Calculated properties

crystal & space group & system & functional & result \\
\hline
Si & Fd-3m & Cd on Si's site at the 90° Shockley partial, Burgers vector 1/6⟨112⟩, line along ⟨110⟩, glide plane (111), core structure: glide set, with the double-period reconstruction, one defect per 15.4 Å of line & DFT (r2SCAN) & distance from Cd to its nearest atom (in the bulk, charge -1) 2.48 Å; Löwdin charge of Cd (in the bulk, charge -1) 1.28 e; Hirshfeld moment of Cd (in the bulk, charge -1) 0.14 μB \\
BAs & No. 216 & B-site Cd in the core of the 90° B-core Shockley partial, Burgers vector 1/6⟨112⟩, line along ⟨110⟩, glide plane (111), core structure: glide set, with the double-period reconstruction, one defect per 13.5 Å of line & DFT (r2SCAN) & distance from Cd to its nearest atom (in the bulk, charge -1) 2.39 Å; Löwdin charge of Cd (in the bulk, charge -1) 1.34 e \\